Simulation summary

perovskite potassium iron trifluoride, O_F center, 16.7% O doping / HISS / density of states within about 0.4 eV of the Fermi level: 0.201 states/eV per atom / spin polarisation near the Fermi level: -100 % / net spin moment of the cell: 9 μB